When a surface Ru atom (bonded to H, 6 Al and 4 Ru, and to C of the adsorbate; level with the adsorbate-free surface's top heavy atom) beside reacted Sn(NMe2)4 (split into C6H18N3Sn (on Al and Ru) and C2H6N (on Al and Ru)) on bare RuAl(110) (coverage 1.00 per nm²) is calculated with r2SCAN+rVV10 (remark: other products may be lower), the d(Ru–H) is 1.86 Å, the shortest Ru–Al bond length is 2.49 Å, the maximum bond distance r_max(Ru–Al) is 2.75 Å, the min. Ru-Ru bond distance is 2.89 Å, the max. Ru-Ru bond distance is 3.00 Å and the Ru–C(ads) bond length is 2.59 Å.
When a surface Ru atom (bonded to H, O and 9 Ru; 1.1 Å below the adsorbate-free surface's top heavy atom; one of 2 alike) beside reacted SiHCl3 (split into Cl2Si (on O and Ru), H (on Ru) and Cl (on Ru)) on Ru(0001) surface with a 1/4 ML p(2×2) oxygen adlayer in hcp hollow sites (0.99 nm⁻² coverage) is calculated with r2SCAN+rVV10 (remark: other products may be lower), the d(Ru–H) is 1.88 Å, the d(Ru–O) is 2.01 Å, the min. Ru-Ru bond distance is 2.56 Å and the max. Ru-Ru bond distance is 2.84 Å.
We ran r2SCAN+rVV10 on a Ru atom (bonded to H and 9 C, and to Si of the surface) of intact adsorbed RuCp2 on bare (0001) face of beta-Si3N4 (0.67 nm⁻² coverage) (remark: the surface is metastable, as it has a lower form; partly dissociated, with a bond stretched by over 18%) and found that its d(Ru–H) is 1.99 Å, its shortest Ru–C bond length is 2.16 Å, its maximum bond distance r_max(Ru–C) is 2.42 Å, its length of the Ru-Si bond to the substrate is 2.57 Å and its height h above the top non-H atom of the adsorbate-free slab is 2.2 Å.